According to r²SCAN+rVV10, a full inhibitor layer of dichlorodimethylsilane (bound by SiMe2Cl2 → SiC2H6* + 2 Cl*) on bare W(110) (1.48 nm² cell, 2.0 molecules per nm²) (remark: its electronic state is in doubt) has a mean Si–W bond distance between adsorbate and surface of 2.66 Å, a mean C–W bond distance between adsorbate and surface of 2.61 Å, an average total Bader charge of the largest chemisorbed fragment of a molecule of -0.17 e and a supercell dipole moment change from the uninhibited surface, positive when the positive end points to the vacuum of 0.78 e Å.